Computed values

Calculations on tetragonal BCuTe₂ (I-42d) (temperature: 300) with Boltzmann equation in PET-OMAD (on a structure that the potential relaxed and DFT didn't) yield a mean LTC at 300 K (phonon Boltzmann equation, machine-learned force field) of 11.60 W/(m K), a BTE-calculated κ_latt in the direction of easiest heat flow at 300 K (ML interatomic potential) of 11.80 W/(m K), a lattice thermal conductivity along the least conductive direction at 300 K (BTE, machine-learned potential) of 11.2 W/(m K), a ratio of maximum to minimum directional lattice thermal conductivity at 300 K from the Boltzmann transport equation with a machine learning interatomic potential of 1.05, an average lattice thermal conductivity without isotope scattering at 300 K from the Boltzmann transport equation with a machine-learned interatomic potential of 12.20 W/(m K) and a mode-averaged relative phonon linewidth ⟨Γ/ω⟩ (MLFF + BTE, 300 K) of 0.6 %.
Calculations on rhombohedral KLi₃Se₄Ti (R3m) (temperature: 300) with Boltzmann equation in PET-MAD (on a structure that the potential relaxed and DFT didn't) yield a mean LTC at 300 K (phonon Boltzmann equation, machine-learned force field) of 1.30 W/(m K), a BTE-calculated κ_latt in the direction of easiest heat flow at 300 K (ML interatomic potential) of 1.40 W/(m K), a lattice thermal conductivity along the least conductive direction at 300 K (BTE, machine-learned potential) of 1.20 W/(m K), a ratio of maximum to minimum directional lattice thermal conductivity at 300 K from the Boltzmann transport equation with a machine learning interatomic potential of 1.18, an average lattice thermal conductivity without isotope scattering at 300 K from the Boltzmann transport equation with a machine-learned interatomic potential of 1.30 W/(m K) and a mode-averaged relative phonon linewidth ⟨Γ/ω⟩ (MLFF + BTE, 300 K) of 4.0 %.
With Boltzmann equation in PET-MAD, on a structure that the potential relaxed and DFT didn't, we obtain for orthorhombic AgCu₂PSe₄ (Pmn2₁) (temperature: 300) a mean LTC at 300 K (phonon Boltzmann equation, machine-learned force field) of 0.59 W/(m K), a BTE-calculated κ_latt in the direction of easiest heat flow at 300 K (ML interatomic potential) of 0.64 W/(m K), a lattice thermal conductivity along the least conductive direction at 300 K (BTE, machine-learned potential) of 0.53 W/(m K), a ratio of maximum to minimum directional lattice thermal conductivity at 300 K from the Boltzmann transport equation with a machine learning interatomic potential of 1.22, an average lattice thermal conductivity without isotope scattering at 300 K from the Boltzmann transport equation with a machine-learned interatomic potential of 0.59 W/(m K) and a mode-averaged relative phonon linewidth ⟨Γ/ω⟩ (MLFF + BTE, 300 K) of 6.9 %.
Calculations on tetragonal Cu₂MgS₄Ti (P-42m) (temperature: 300) with Boltzmann equation in PET-MAD, on a structure that the potential relaxed and DFT didn't yield a mean LTC at 300 K (phonon Boltzmann equation, machine-learned force field) of 4.95 W/(m K), a BTE-calculated κ_latt in the direction of easiest heat flow at 300 K (ML interatomic potential) of 5.26 W/(m K), a lattice thermal conductivity along the least conductive direction at 300 K (BTE, machine-learned potential) of 4.33 W/(m K), a ratio of maximum to minimum directional lattice thermal conductivity at 300 K from the Boltzmann transport equation with a machine learning interatomic potential of 1.21, an average lattice thermal conductivity without isotope scattering at 300 K from the Boltzmann transport equation with a machine-learned interatomic potential of 4.99 W/(m K) and a mode-averaged relative phonon linewidth ⟨Γ/ω⟩ (MLFF + BTE, 300 K) of 2.7 %.